When CsZnI3 (Cmc21) (at 3 GPa) is calculated with HSE06, the calculated smallest direct gap is 3.902 eV. When CaMgSi (P4/nmm, no. 129) is calculated with r²SCAN (remark: without LO-TO splitting), the highest zone-center phonon frequency is 321 cm⁻¹.